Computed values

1. a-SiO2 with 4.1 surface OH sites per nm², etch step (*O)3SiF + HCl(g) + H2O(g) → (*O)2SiClF + *OH + H2O(g) (HCl breaking the Si-O back bond, with H2O as the proton's relay), 1.45 nm² slab cell, reaction at the Si with starting bonds of 1.58 Å to F and 1.60, 1.61 and 1.63 Å to O, of which the 1.63 Å one is cleaved: transition-state theory on r²SCAN+rVV10 (remark: this method missed its lab check on barriers; a lower path may exist; one patch of a glass that a learned potential made; one site of one small amorphous model; the reference surface relaxed to a lower form; the surface is metastable, as it has a lower form) log10(k/s⁻¹) for barrier crossing from the adsorbed state at 25 °C -7.9, log10(k/s⁻¹) for barrier crossing from the adsorbed state at 250 °C 1.0, log10(k/s⁻¹) for barrier crossing from the adsorbed state at 600 °C 5.8
2. low-density amorphous structure of InGaZnO4 at 5.24 grams per cubic centimetre, Ga atom (bonded to 4 O; 3.80 Å from the defect) at interstitial H (charge -1; as a hydroxyl; nearest metals Ga at 2.5 Å, In at 2.6 Å, Zn at 2.8 Å, In at 3.0 Å and In at 3.1 Å): DFT-r2SCAN (remark: not checked against measurements; a learned potential made the glass; metals trap two of the electrons, and in HSE06 such forms are almost never as stable as charge +1; without the cell's charged background, about 0.2 eV higher per unit of positive charge; with the core hole its sign may differ) initial-state Ga 1s binding energy relative to the average for gallium in the defect-free film 0.14 eV, initial-state gallium 1s core-electron binding energy minus that of the same atom without the defect 0.10 eV